Computed values

Calculations on In on Si's site next to In on Si's site in diamond cubic Si (space group Fd-3m) (net spin 0 μB at charge 0 and 1 μB at charge -1) with DD-r²SCAN (remark: such values missed their lab check) yield a vertical emission energy for radiative capture of an electron by the defect in charge state 0 of 0.22 eV, an E_opt (vertical), electron photoionization to the conduction band from charge -1 of 0.56 eV, an E_em^vert (h⁺ capture, initial q = -1) of 0.58 eV and a vertical valence-band-to-defect transition energy, initial charge 0 of 0.93 eV.
Calculations on platinum substituting for aluminum in AlN (net magnetization 1 μB (q = +2), 2 μB (q = +1)) with r2SCAN meta-GGA (remark: such energies were too low in their lab check) yield a vertical emission energy for radiative capture of an electron by the defect in charge state +2 of 4.04 eV and a vertical valence-band-to-defect transition energy, initial charge +2 of 0.87 eV.